Calculated properties

r²SCAN run on CaYAgAu (F-43m) finished: unscreened free-carrier plasma energy ħω_p = 5.60 eV, lowest-energy plasmon = 11.26 eV, localised surface plasmon Q factor (−ε1/ε2) for 633 nm light = 1.0, opaque-surface solar absorptance α_sol = 34 %, luminous transmittance of a 10 nm thick film = 60 %, absorptive part ε2 of the interband dielectric function averaged from 800 to 2500 nm = 16
r2SCAN+rVV10 run on BiSn4Te2Se (P2/m) finished: unscreened free-carrier plasma energy ħω_p = 4.43 eV, lowest-energy plasmon = 14.78 eV, localised surface plasmon Q factor (−ε1/ε2) for 633 nm light = 0.62, opaque-surface solar absorptance α_sol = 29 %, luminous transmittance of a 10 nm thick film = 12 %, width of the photon-energy range with hyperbolic dispersion = 0.00 eV
r²SCAN run on La2PtAu3Ga4 (P-4m2) finished: unscreened free-carrier plasma energy ħω_p = 4.38 eV, smallest principal Drude plasma energy ħω_p = 2.39 eV, lowest-energy plasmon = 12.71 eV, localised surface plasmon Q factor (−ε1/ε2) for 633 nm light = 0.32, opaque-surface solar absorptance α_sol = 37 %, luminous transmittance of a 10 nm thick film = 30 %
r²SCAN run on SrPt2Sb2 (P4/nmm) finished: unscreened free-carrier plasma energy ħω_p = 4.22 eV, smallest principal Drude plasma energy ħω_p = 2.83 eV, localised surface plasmon Q factor (−ε1/ε2) for 633 nm light = 0.25, opaque-surface solar absorptance α_sol = 42 %, luminous transmittance of a 10 nm thick film = 38 %, absorptive part ε2 of the interband dielectric function averaged from 800 to 2500 nm = 29